{"formula": "P63mc phase of GaN incorporating 1.2×10²¹ Hf atoms per cm³ in place of 2.78% of its Ga atoms", "case": "periodic array of neutral dopants, at the undoped r2SCAN lattice", "xc": "r²SCAN", "remark": "not checked against measurements", "average linear lattice strain if the cell were allowed to relax [%]": 0.478, "relative c-axis expansion expected on cell optimization [%]": 0.441, "lattice strain ε⊥c for an unconstrained cell [%]": 0.497, "linear lattice strain per unit dopant concentration [Å^3]": 3.92, "calculated ΔEg from dopant-induced strain only [eV]": -0.094}
{"formula": "InSb (space group F-43m) doped with 9.0×10²⁰ cm⁻³ Sn occupying 6.25% of the In sublattice", "case": "periodic array of neutral dopants, at the undoped r2SCAN+rVV10 lattice", "xc": "r²SCAN", "remark": "not checked against measurements; rough, as the carriers share unlike valleys", "average linear lattice strain if the cell were allowed to relax [%]": 0.317, "linear lattice strain per unit dopant concentration [Å^3]": 3.51, "calculated ΔEg from dopant-induced strain only [eV]": -0.058}
{"formula": "AlP (F-43m) with Sn on 3.12% of the Al sites (7.6×10²⁰ cm⁻³)", "case": "periodic array of neutral dopants, at the undoped r2SCAN lattice", "xc": "r²SCAN", "remark": "not checked against measurements", "average linear lattice strain if the cell were allowed to relax [%]": 0.158, "linear lattice strain per unit dopant concentration [Å^3]": 2.07, "calculated ΔEg from dopant-induced strain only [eV]": 0.008}
{"formula": "antimony-doped 2H-WS2 (P63/mmc) at a doping level of 3.7×10²⁰ atoms/cm³ (1% S-site substitution)", "case": "bulk layered crystal, periodic array of neutral dopants, at the undoped r2SCAN+rVV10 lattice", "xc": "r²SCAN+rVV10", "remark": "not checked against measurements", "average linear lattice strain if the cell were allowed to relax [%]": 0.091, "relative c-axis expansion expected on cell optimization [%]": -0.044, "lattice strain ε⊥c for an unconstrained cell [%]": 0.158, "linear lattice strain per unit dopant concentration [Å^3]": 2.46, "calculated ΔEg from dopant-induced strain only [eV]": -0.004}
{"formula": "4H-SiC (P63mc) with Zn on 6.25% of the Si sites (3.0×10²¹ cm⁻³)", "case": "periodic array of neutral dopants, site beside 4 C (hexagonal), at the undoped r2SCAN lattice, site symmetry 3m", "xc": "r²SCAN", "remark": "not checked against measurements; another form is close in energy, and other methods may prefer it", "average linear lattice strain if the cell were allowed to relax [%]": 0.433, "relative c-axis expansion expected on cell optimization [%]": 0.936, "lattice strain ε⊥c for an unconstrained cell [%]": 0.181, "linear lattice strain per unit dopant concentration [Å^3]": 1.43, "calculated ΔEg from dopant-induced strain only [eV]": -0.038}
{"formula": "γ-InSe (R3m) with Br on 3.12% of the Se sites (5.3×10²⁰ cm⁻³)", "case": "bulk layered crystal, periodic array of neutral dopants, site beside 3 In (in its layer's upper half, along z), at the undoped r2SCAN+rVV10 lattice, site symmetry 3m", "xc": "r²SCAN+rVV10", "remark": "not checked against measurements; another form is close in energy, and other methods may prefer it; rough, as the carriers share unlike valleys", "average linear lattice strain if the cell were allowed to relax [%]": 0.121, "relative c-axis expansion expected on cell optimization [%]": -0.085, "lattice strain ε⊥c for an unconstrained cell [%]": 0.225, "linear lattice strain per unit dopant concentration [Å^3]": 2.29, "calculated ΔEg from dopant-induced strain only [eV]": -0.039}
{"formula": "SiGe (space group F-43m) doped with 3.7×10²⁰ cm⁻³ Be occupying 1.56% of the Ge sublattice", "case": "ordered alloy, periodic array of neutral dopants, at the undoped r2SCAN lattice", "xc": "r²SCAN", "remark": "not checked against measurements", "average linear lattice strain if the cell were allowed to relax [%]": -0.121, "linear lattice strain per unit dopant concentration [Å^3]": -3.30, "calculated ΔEg from dopant-induced strain only [eV]": -0.006}
{"formula": "MgZnO2 (Pmc21) with Zr on 6.25% of the Mg sites (1.3×10²¹ cm⁻³)", "case": "ordered alloy, periodic array of neutral dopants, at the undoped r2SCAN lattice", "xc": "r²SCAN", "remark": "not checked against measurements", "average linear lattice strain if the cell were allowed to relax [%]": 0.724, "a-axis strain for a fully relaxed cell [%]": 0.961, "relative change in the b lattice constant if the cell were allowed to relax [%]": 0.714, "relative c-axis expansion expected on cell optimization [%]": 0.498, "linear lattice strain per unit dopant concentration [Å^3]": 5.47, "calculated ΔEg from dopant-induced strain only [eV]": -0.061}
{"formula": "Pb-substituted ZnO (P63mc, Zn-site dopant fraction 1.39%, dopant density 5.9×10²⁰ cm⁻³)", "case": "periodic array of neutral dopants, at the undoped r2SCAN lattice", "xc": "r²SCAN", "remark": "not checked against measurements", "average linear lattice strain if the cell were allowed to relax [%]": 0.261, "relative c-axis expansion expected on cell optimization [%]": 0.355, "lattice strain ε⊥c for an unconstrained cell [%]": 0.214, "linear lattice strain per unit dopant concentration [Å^3]": 4.44, "calculated ΔEg from dopant-induced strain only [eV]": -0.013}
{"formula": "R3m-phase InGaZnO4 doped on the In site at B/(B + In) = 11.1 at.% (1.4×10²¹ B atoms/cm³)", "case": "crystal with Ga and Zn in separate layers, periodic array of neutral dopants, at the undoped r2SCAN lattice, site symmetry m", "xc": "r²SCAN", "remark": "not checked against measurements; another form is close in energy, and other methods may prefer it", "average linear lattice strain if the cell were allowed to relax [%]": -0.201, "relative c-axis expansion expected on cell optimization [%]": 0.471, "lattice strain ε⊥c for an unconstrained cell [%]": -0.537, "linear lattice strain per unit dopant concentration [Å^3]": -1.47, "calculated ΔEg from dopant-induced strain only [eV]": 0.006}